Within optB88-vdW//rev-vdW-DF2, the reaction cyclo[C(CH2CH3)(O)CHCHCHCH]* → CH3CH2C(O)CHCHCHCH* on Mo(110) (remark: the same calculation in rev-vdW-DF2 missed its lab check) is found to have an Ea from the adsorbed reactant of 0.69 eV. Within rev-vdW-DF2, the reaction Ru(CH2CHCHCH2)(PhEt)* → Ru(PhEt)* + CH2CHCHCH2* on Ru(0001) precovered with 7.5 H per nm² (1.59 nm² cell, PhEt: ethylbenzene) (remark: this method missed its lab check on clean surfaces' barriers; the barrier may be far too high, as the path may not begin at the reactant's lowest pose; DFT didn't follow the whole path) is found to have an Ea from the adsorbed reactant of 1.03 eV, a transition-state energy referenced to the vapor-phase reactant of -2.11 eV and a difference in gas-referenced transition-state energy between the covered and clean surfaces (covered − clean) of 0.76 eV.